Calculated properties

Crystal & Case & Theory & Remark & Result \\
\hline
reaction Rh(CH2CHCHCH2)(Cp)* → Rh(Cp)* + CH2CHCHCH2* on Rh(111) precovered with 1.9 (Cp) per nm² & A = 1.57 nm² & harmonic transition-state theory on RPBE//rev-vdW-DF2 & an adsorbate's ring lies on the surface, and has nearly left its metal; an adsorbed state may be short-lived; the barrier may be too high, as the path starts above the reactants' lowest state; DFT didn't follow the whole path; may be too fast, as any rise to the separated fragments isn't counted; the reactant is unbound in this method, so this means little & decadic logarithm of the forward rate coefficient in s⁻¹ at 200 °C -3.1; decadic logarithm of the forward rate coefficient in s⁻¹ at 300 °C -0.4; decadic logarithm of the forward rate coefficient in s⁻¹ at 400 °C 1.5 \\
cleavage of hydrogen from surface-bound CH$_{2}$OH, with CHOH and H both staying adsorbed, on NiAl(100) terminated by aluminum & - & harmonic transition-state theory on optB88-vdW//rev-vdW-DF2 & the same calculation in rev-vdW-DF2 missed its lab check on barriers & decadic logarithm of the forward rate coefficient in s⁻¹ at 200 °C -1.1; decadic logarithm of the forward rate coefficient in s⁻¹ at 300 °C 1.5; decadic logarithm of the forward rate coefficient in s⁻¹ at 400 °C 3.3; log10(k$_{rev}$/s⁻¹) at 300 °C, per site at unit coverages 2.3 \\
reaction Ir(cod)(Cp)* → Ir(Cp)* + cod* on Ir(111) precovered with 5.6 NH per nm² & 1.61 nm² cell, cod: 1,5-cyclooctadiene & harmonic transition-state theory on rev-vdW-DF2 & this method missed its lab check on clean surfaces' barriers; the layer has a lower arrangement that the search missed; the search may have missed a lower arrangement of the layer; DFT didn't follow the whole path; may be too fast, as any rise to the separated fragments isn't counted & decadic logarithm of the forward rate coefficient in s⁻¹ at 200 °C -9.5; decadic logarithm of the forward rate coefficient in s⁻¹ at 300 °C -5.4; decadic logarithm of the forward rate coefficient in s⁻¹ at 400 °C -2.5; log10 of the reactive sticking coefficient at 300 °C, neglecting site blocking by the layer -14.7 \\
dissociation of adsorbed Al(CH$_{3}$)$_{3}$Cl into adsorbed Al(CH$_{3}$)$_{2}$Cl and CH$_{3}$ on Al/Cu-terminated η2-CuAl(001) (axis setting b < c < a) & - & harmonic transition-state theory on RPBE//rev-vdW-DF2 & further bonds break past the saddle & decadic logarithm of the forward rate coefficient in s⁻¹ at 200 °C 7.6; decadic logarithm of the forward rate coefficient in s⁻¹ at 300 °C 8.3; decadic logarithm of the forward rate coefficient in s⁻¹ at 400 °C 8.8; log10(k$_{rev}$/s⁻¹) at 300 °C, per site at unit coverages 2.8 \\
fragmentation of adsorbed Si$_{3}$H$_{8}$ into adsorbed SiH$_{3}$SiH$_{2}$SiH$_{2}$ and one hydrogen adatom on the Si-terminated (112) face of tetragonal WSi$_{2}$ with silicon predeposited at an areal density of 14.5 atoms/nm² & A = 1.24 nm² & harmonic transition-state theory on r2SCAN+rVV10//rev-vdW-DF2 & the same calculation in rev-vdW-DF2 missed its lab check on clean surfaces' barriers; the surface itself rearranges; the layer rearranges into a lower form than its reference; an adsorbed state may be short-lived; the barrier may be far too high, as the path may not begin at the reactant's lowest pose; the search may have missed a lower arrangement of the layer & decadic logarithm of the forward rate coefficient in s⁻¹ at 200 °C 5.0; decadic logarithm of the forward rate coefficient in s⁻¹ at 300 °C 6.2; decadic logarithm of the forward rate coefficient in s⁻¹ at 400 °C 7.0 \\
reaction MoO2(acac)2* + O* → MoO2(acac)* + CH3C(O)2CHC(CH3)O* on Mo(321) & acac: acetylacetonate & harmonic transition-state theory on RPBE//rev-vdW-DF2 & a lower path, on which other bonds change too, may exist; the barrier may be far too high, as the path may not begin at the reactant's lowest pose; only an estimate, as no saddle converged & log10 of the forward rate constant in site⁻¹ s⁻¹ at 200 °C and unit coverages -12.2; log10 of the forward rate constant in site⁻¹ s⁻¹ at 300 °C and unit coverages -7.8; log10 of the forward rate constant in site⁻¹ s⁻¹ at 400 °C and unit coverages -4.8; log10(k$_{rev}$/s⁻¹) at 300 °C, per site at unit coverages -9.7 \\
H$_{2}$O* decomposition to OH* and H* on the (0001) face of ruthenium carrying 2.5 acetylacetonate groups per square nanometer & 1.59 nm² cell, acac: acetylacetonate & harmonic transition-state theory on optB88-vdW//rev-vdW-DF2 & the same calculation in rev-vdW-DF2 missed its lab check on clean surfaces' barriers & decadic logarithm of the forward rate coefficient in s⁻¹ at 200 °C 1.7; decadic logarithm of the forward rate coefficient in s⁻¹ at 300 °C 3.8; decadic logarithm of the forward rate coefficient in s⁻¹ at 400 °C 5.2; log10(k$_{rev}$/s⁻¹) at 300 °C, per site at unit coverages 1.8 \\
the reaction Al(CH3)3* → Al(CH3)2* + CH3* on Al/Co-terminated CoAl(110) precovered with 3.3 PF3 per nm² & 0.91 nm² cell & harmonic transition-state theory on optB88-vdW//rev-vdW-DF2 & the same calculation in rev-vdW-DF2 missed its lab check on clean surfaces' barriers; it may split as it lands; no saddle, as the path falls straight to the products; DFT didn't follow the whole path & decadic logarithm of the forward rate coefficient in s⁻¹ at 200 °C 11.9; decadic logarithm of the forward rate coefficient in s⁻¹ at 300 °C 12.1; decadic logarithm of the forward rate coefficient in s⁻¹ at 400 °C 12.2 \\
Si$_{3}$H$_{8}$* → SiH$_{3}$SiH$_{2}$SiH$_{2}$* + H* on Co/Si-terminated CoSi(100) with 0.6 iPr-dad per nm² & 1.56 nm² cell, iPr-dad: 1,4-diisopropyl-1,4-diazabutadiene & harmonic transition-state theory on r2SCAN+rVV10//rev-vdW-DF2 & the same calculation in rev-vdW-DF2 missed its lab check on clean surfaces' barriers; an adsorbate has partly split; an adsorbed state may be short-lived; it may split as it lands; the slab's lower magnetic state isn't used & decadic logarithm of the forward rate coefficient in s⁻¹ at 200 °C 8.1; decadic logarithm of the forward rate coefficient in s⁻¹ at 300 °C 9.0; decadic logarithm of the forward rate coefficient in s⁻¹ at 400 °C 9.7 \\
reaction RuCl2(CO)3* → RuCl2(CO)2* + CO* on Ru/Si-terminated CsCl-type RuSi(110) precovered with 5.1 Cl per nm² & A = 0.97 nm² & harmonic transition-state theory on r2SCAN+rVV10//rev-vdW-DF2 & the same calculation in rev-vdW-DF2 missed its lab check on clean surfaces' barriers; the surface itself rearranges; an adsorbed state may be short-lived; the saddle has no imaginary mode on a rigid slab; the layer rearranges into a higher form than its reference, and a lower one may exist; may be too fast, as any rise to the separated fragments isn't counted & decadic logarithm of the forward rate coefficient in s⁻¹ at 200 °C 5.5; decadic logarithm of the forward rate coefficient in s⁻¹ at 300 °C 6.7; decadic logarithm of the forward rate coefficient in s⁻¹ at 400 °C 7.5 \\
CH$_{2}$CH* → CH$_{2}$* + CH* on Hf/N-terminated HfN(100) & - & harmonic transition-state theory on RPBE//rev-vdW-DF2 & - & decadic logarithm of the forward rate coefficient in s⁻¹ at 200 °C -8.6; decadic logarithm of the forward rate coefficient in s⁻¹ at 300 °C -4.8; decadic logarithm of the forward rate coefficient in s⁻¹ at 400 °C -2.2; log10(k$_{rev}$/s⁻¹) at 300 °C, per site at unit coverages 6.3 \\
reaction Si2H6* → SiH3SiH2* + H* on Si-terminated PtSi(011) (axes b < a < c) precovered with 3.8 CH2CHCH2 per nm² & A = 1.58 nm² & harmonic transition-state theory on optB88-vdW//rev-vdW-DF2 & the same calculation in rev-vdW-DF2 missed its lab check on clean surfaces' barriers; the saddle has no imaginary mode on a rigid slab; the barrier may be too low, as DFT didn't follow the whole path & decadic logarithm of the forward rate coefficient in s⁻¹ at 200 °C 3.6; decadic logarithm of the forward rate coefficient in s⁻¹ at 300 °C 4.8; decadic logarithm of the forward rate coefficient in s⁻¹ at 400 °C 5.7; log10(k$_{rev}$/s⁻¹) at 300 °C, per site at unit coverages -0.8; log10 of the reactive sticking coefficient at 300 °C, neglecting site blocking by the layer -6.1 \\
fragmentation CHOH(a) → CH(a) + OH(a) on (210)-oriented HfSi with silicon termination (axis convention b < c < a) & - & harmonic transition-state theory on RPBE//rev-vdW-DF2 & - & decadic logarithm of the forward rate coefficient in s⁻¹ at 200 °C 11.6; decadic logarithm of the forward rate coefficient in s⁻¹ at 300 °C 11.9; decadic logarithm of the forward rate coefficient in s⁻¹ at 400 °C 12.2; log10(k$_{rev}$/s⁻¹) at 300 °C, per site at unit coverages -2.9 \\
elementary step SiBr* → Br* + Si* on the Si-terminated Mo$_{5}$Si$_{3}$(110) slab & - & harmonic transition-state theory on RPBE//rev-vdW-DF2 & - & decadic logarithm of the forward rate coefficient in s⁻¹ at 200 °C 2.0; decadic logarithm of the forward rate coefficient in s⁻¹ at 300 °C 3.9; decadic logarithm of the forward rate coefficient in s⁻¹ at 400 °C 5.2; log10(k$_{rev}$/s⁻¹) at 300 °C, per site at unit coverages 3.1 \\
the reaction Ir(cyclo[CCH2CH2CHCHCH2CH2CH])(EtCp)* → Ir(EtCp)* + cyclo[CCH2CH2CHCHCH2CH2CH]* on Si-terminated IrSi(011) (axes b < a < c) & - & harmonic transition-state theory on RPBE//rev-vdW-DF2 & the barrier may be far too high, as the path may not begin at the reactant's lowest pose & decadic logarithm of the forward rate coefficient in s⁻¹ at 200 °C 1.2; decadic logarithm of the forward rate coefficient in s⁻¹ at 300 °C 3.4; decadic logarithm of the forward rate coefficient in s⁻¹ at 400 °C 4.9; log10(k$_{rev}$/s⁻¹) at 300 °C, per site at unit coverages -7.1 \\
surface reaction SiH$_{4}$_ad → SiH$_{3}$_ad + H_ad on Si-terminated TaSi$_{2}$(10$\bar{1}$2) in the presence of 9.2 coadsorbed Cl per nm² & A = 1.53 nm² & harmonic transition-state theory on rev-vdW-DF2 & this method missed its lab check on clean surfaces' barriers; the surface itself rearranges; an adsorbed state may be short-lived; the layer has a lower arrangement that the search missed; the layer rearranges into a higher form than its reference, and a lower one may exist; may include a further rebuilding of the surface; the layer is metastable & decadic logarithm of the forward rate coefficient in s⁻¹ at 200 °C 0.1; decadic logarithm of the forward rate coefficient in s⁻¹ at 300 °C 1.8; decadic logarithm of the forward rate coefficient in s⁻¹ at 400 °C 2.9 \\